DFT results

## an O vacancy with added 2 H near the interface of amorphous HfO2 on amorphous In3GaZn2O8, 0.0 Å into the amorphous HfO2 from interface 2
DFT (r2SCAN) results
remark: one site in one model; one charge is only metastable; includes a wider rearrangement of the stack; the same calculation in HSE06 missed its lab check
+2/0 trap level above the valence band edge of amorphous In3GaZn2O8: 2.45 eV

## In-site Mg near the a-Al2O3/a-In3GaZn2O8 interface, 2.4 Å into the amorphous In3GaZn2O8 from interface 1
hybrid DFT (HSE06) results
remark: one site in one model; a metastable level; the glass itself may hold the carrier; this method missed its lab check
0/-1 trap level above the valence band edge of amorphous In3GaZn2O8: 0.94 eV